PBEsol run on Mg2GeO4(010) surface (Pbam), thickness t = 4.5 Å finished: electron affinity χ = 2.99 eV
PBEsol run on CeSr2O4(100) surface (Pbam), thickness t = 9.1 Å finished: electron affinity χ = 2.96 eV
r2SCAN run on GeO2(010) surface (Cc), thickness t = 8.9 Å (remark: doubtful: the cells may differ in a second way, such as a distortion that only some of them made, so their differences needn't come from the stated change) finished: electron affinity χ = 4.88 eV
r2SCAN run on Rb2PoCl6(101) surface (I4/m), thickness t = 6.0 Å finished: electron affinity χ = 3.22 eV